Simulation summary

Task: estimate the HSE result for Mn on Ga's site next to interstitial N in wurtzite GaN (P63mc) (charge -1, spin 2, about Cs symmetry, nucleus: Mn with 5 N at 1.92 to 2.12 Å, part of the defect and with the most spin) (remark: transition-metal guests' couplings missed their lab check; the orbital term is left out, and may be large).
Answer: principal ⁵⁵Mn hyperfine value (smallest in size) -65.1 MHz, principal ⁵⁵Mn hyperfine value (middle in size) -124 MHz, principal ⁵⁵Mn hyperfine value (largest in size) -130 MHz and core-polarization part of the isotropic ⁵⁵Mn hyperfine coupling -243 MHz